DFT results

## Ta self-diffusion along the Σ5 (310)[001] symmetric tilt grain boundary in bcc Ta
r2SCAN meta-GGA results
remark: this method missed its lab check
vacancy formation energy E_v^f (Ta): 1.10 eV
Ta self-interstitial atom formation energy: 0.94 eV